Calculated properties

In2Si2O7 (C2/m) | LAK (remark: doubtful: it includes the strain energy of another functional's geometry) | formation energy from the elements: -2.6 eV per atom